Compound; System; Functional; Remark; Result
amorphous oxide with a metal composition of In:Ga:Zn = 1:4:1; "Ga atom (bonded to 4 O; 3.61 Å from the defect) at an O vacancy (charge +2; the missing O was bonded to 1 In and 2 Ga; nearest metals Ga at 2.1 Å, In at 2.1 Å, Ga at 2.6 Å, Ga at 3.0 Å and In at 3.5 Å)"; LAK on r2SCAN geometries; "such values missed their lab check; a learned potential made the glass"; ⁷¹Ga NMR quadrupolar coupling parameter C_Q 17.3 MHz
amorphous ternary oxide containing gallium and zinc in a mole ratio of 2 to 1; "Ga atom (bonded to 5 O; 3.17 Å from the defect) at interstitial H (charge +1; as a hydroxyl; nearest metals Ga at 2.3 Å, Zn at 2.5 Å, Zn at 2.5 Å, Ga at 2.9 Å and Ga at 3.1 Å)"; HSE06 on r2SCAN geometries; "such values missed their lab check; a learned potential made the glass; the sign means little, as η is near 1"; ⁷¹Ga NMR quadrupolar coupling parameter C_Q 21.6 MHz
amorphous ternary oxide containing gallium and zinc in a mole ratio of 5 to 1; "Ga atom (bonded to 4 O; 3.91 Å from the defect) at interstitial H (charge -1; as H on metal; nearest metals Ga at 1.6 Å, Ga at 2.3 Å, Ga at 2.6 Å, Ga at 3.0 Å and Ga at 3.2 Å)"; HSE06 on r2SCAN geometries; "such values missed their lab check; a learned potential made the glass; usually not the lowest form at this charge"; ⁷¹Ga NMR quadrupolar coupling parameter C_Q -21.4 MHz
a-Ga2O3; "Ga atom (bonded to 5 O; 3.58 Å from the defect) at interstitial H (charge -1; as H on metal; nearest metals Ga at 1.5 Å, Ga at 2.6 Å, Ga at 3.4 Å, Ga at 3.4 Å and Ga at 3.5 Å)"; LAK on r2SCAN geometries; "such values missed their lab check; a learned potential made the glass; usually not the lowest form at this charge"; ⁷¹Ga NMR quadrupolar coupling parameter C_Q -9.2 MHz
amorphous In-Ga oxide (In:Ga = 1:5); "Ga atom (bonded to 5 O; 3.74 Å from the defect) at interstitial H (charge +1; as a hydroxyl; nearest metals Ga at 2.4 Å, Ga at 2.5 Å, Ga at 2.7 Å, Ga at 2.7 Å and In at 3.5 Å)"; DFT-r2SCAN; "such values missed their lab check; a learned potential made the glass; includes a lasting rearrangement of the glass"; "⁷¹Ga NMR quadrupolar coupling parameter C_Q -23.0 MHz; quadrupolar asymmetry parameter η_Q 0.86"